formula; system; method; remark; result
wurtzite-structure GaN with 16.7% of its cation sites occupied by In; (0001) layer biaxially strained by 0%, one quasi-random Ga40In8N48 structure, one polar domain; r2SCAN; the same calculation in r2SCAN+rVV10 missed its lab check; piezoelectric constant d33,f of a clamped film (along its normal) 2.32 pm/V
polar orthorhombic (Pca21) ZrO2 with Bi on 12.5% of the cation sites and compensating vacancies on 3.12% of the O sites; stress-free, one quasi-random Zr28Bi4O62 cell, single domain, axis 1 the long one and 3 along the polarization as counted from fluorite; PBEsol; not checked against measurements; piezoelectric constant d33,f of a clamped film (along c) -7.30 pm/V
polar orthorhombic (Pca21) ZrO2 with La on 6.25% of the cation sites, Gd on 6.25% of the cation sites and compensating vacancies on 3.12% of the O sites; stress-free, one quasi-random Zr28La2Gd2O62 cell, single domain, axis 1 the long one and 3 along the polarization as counted from fluorite; r2SCAN; "not checked against measurements; the polar phase is strongly distorted; functionals disagree widely"; piezoelectric constant d33,f of a clamped film (along c) 0.20 pm/V
Pca2₁ ZrO2 with 25% Ti on the cation sites; zero stress, single Zr24Ti8O64 SQS, single domain, axis 1 ∥ long axis, axis 3 ∥ P (fluorite reference); LDA; "not checked against measurements; functionals disagree widely"; piezoelectric constant d33,f of a clamped film (along c) -6.12 pm/V